Q: What does r2SCAN+rVV10 give for amorphous In₂O₃–GeO₂–WO₃ (34.2 mol% In₂O₃, 38.9 mol% GeO₂, 26.8 mol% WO₃) (remark: a learned potential made the glass)?
A: The harmonic phonon specific heat at 500 K is 0.438 J/(g K) and the harmonic phonon specific heat at 600 K is 0.454 J/(g K).

Q: What does a learned potential give for amorphous Mg₀.₅₄Si₀.₄₆O₀.₇₅N₀.₄₈?
A: The mass per unit volume is 2.824 g cm⁻³, the atomic number density ρ0 is 84.651 atoms/nm³ and the average cation CN is 4.423.